{"formula": "TS of the protolysis RuCl2(CO)3(g) + N2H4(g) → Ru(NH2NH)Cl(CO)3(g) + HCl(g)", "case": "singlet path, step 2 of 2", "xc": "ωB97X-D3(BJ)", "magnitude of ν_imag [cm⁻¹]": 230, "net Hirshfeld charge on the first reactant moiety [e]": -0.11}
{"formula": "the transition state of the gas-phase protolysis SiH(N(CH3)2)(OCH3)2 + CH3OH → Si(N(CH3)2)(OCH3)3 + H2", "case": "singlet path", "xc": "ωB97X-D3(BJ)", "magnitude of ν_imag [cm⁻¹]": 1102, "length of the additional Si-H bond between the two reactants [Å]": 1.90, "Mayer bond order (MBO) of the additional Si–H bond linking the reactants": 0.15, "net Hirshfeld charge on the first reactant moiety [e]": -0.11}
{"formula": "transition state of the gas-phase ligand exchange Ru(CH3)Cp(CO)2 + SiH3N(CH3)2 → Ru(N(CH3)2)Cp(CO)2 + SiH3CH3", "case": "singlet path", "xc": "ωB97X-D3(BJ)", "magnitude of ν_imag [cm⁻¹]": 340, "net Hirshfeld charge on the first reactant moiety [e]": 0.09}
{"formula": "transition state for the gas-phase ligand-exchange reaction InH2Cl + SiH4 → InH3 + SiH3Cl", "case": "singlet path", "xc": "ωB97X-D3(BJ)", "magnitude of ν_imag [cm⁻¹]": 342, "length of the additional In-Si bond between the two reactants [Å]": 3.13, "Mayer bond order (MBO) of the additional In–Si bond linking the reactants": 0.17, "net Hirshfeld charge on the first reactant moiety [e]": 0.07}
{"formula": "transition state of the gas-phase oxidative addition Ru(cod)(CO)2 + CH4 → RuH(CH3)(cod)(CO)2", "case": "singlet path; cod: 1,5-cyclooctadiene", "xc": "ωB97X-D3(BJ)", "magnitude of ν_imag [cm⁻¹]": 1005, "net Hirshfeld charge on the first reactant moiety [e]": 0.09}
{"formula": "transition state of the gas-phase addition WO2Cl2 + SiH3N(CH3)2 → WO(N(CH3)2)(SiH3O)Cl2", "case": "singlet path", "xc": "ωB97X-D3(BJ)", "magnitude of ν_imag [cm⁻¹]": 238, "net Hirshfeld charge on the first reactant moiety [e]": -0.06}
{"formula": "transition state of the gas-phase silylation Pt(MeCp)(CH3)3 + SiHCl3 → Pt(SiCl3)(MeCp)(CH3)2 + CH4", "case": "singlet path", "xc": "ωB97X-D3(BJ)", "magnitude of ν_imag [cm⁻¹]": 523, "length of the additional Pt-H bond between the two reactants [Å]": 1.54, "Mayer bond order (MBO) of the additional Pt–H bond linking the reactants": 0.60, "length of the additional C-Si bond between the two reactants [Å]": 2.71, "Mayer bond order (MBO) of the additional C–Si bond linking the reactants": 0.22, "net Hirshfeld charge on the first reactant moiety [e]": 0.02}
{"formula": "the transition state of the gas-phase ligand exchange SiH2(CH3)2 + SiH4 → SiH3CH3 + SiH3CH3", "case": "singlet path", "xc": "ωB97X-D3(BJ)", "magnitude of ν_imag [cm⁻¹]": 504, "length of the additional Si–Si bond between the two reactants [Å]": 2.60, "Si–Si Mayer bond order (additional bond between the reactants)": 0.34, "net Hirshfeld charge on the first reactant moiety [e]": 0.09}
{"formula": "transition state for the gas-phase ligand-exchange reaction In(CH3)3 + GeH4 → InH(CH3)2 + GeH3CH3", "case": "singlet path", "xc": "ωB97X-D3(BJ)", "magnitude of ν_imag [cm⁻¹]": 445, "length of the additional In-Ge bond between the two reactants [Å]": 2.88, "Mayer bond order (MBO) of the additional In–Ge bond linking the reactants": 0.29, "net Hirshfeld charge on the first reactant moiety [e]": 0.04}
{"formula": "the third transition state in the aqueous cleavage of the Sn-O bond of Sn(CH3)(OH)2-OSn(OH)2CH3 (a cluster model of a tin-oxo resist) by HF2⁻ with NH4⁺", "case": "3 further explicit waters, etchant at 1 mol/L, its parts already together, a path on which the metal first binds the new group; at this point: 2 H transfers", "xc": "B3LYP-D4/C-PCM", "magnitude of the imaginary frequency ν‡ [cm⁻¹]": 1046}
{"formula": "transition state (TS) of Ir(CH2CHCH2)(CO)2 + N2O → IrO(CH2CHCH2)(CO)2 + N2, a gas-phase oxygen transfer", "case": "singlet path, step 2 of 2", "xc": "ωB97X-D3(BJ)", "magnitude of ν_imag [cm⁻¹]": 714, "length of the additional Ir-N bond between the two reactants [Å]": 3.87, "Mayer bond order (MBO) of the additional Ir–N bond linking the reactants": 0.12, "net Hirshfeld charge on the first reactant moiety [e]": 0.23}
{"formula": "TS of the protolysis GaF2I(g) + HI(g) → GaFI2(g) + HF(g)", "case": "singlet path", "xc": "ωB97X-D3(BJ)", "magnitude of ν_imag [cm⁻¹]": 588, "net Hirshfeld charge on the first reactant moiety [e]": -0.18}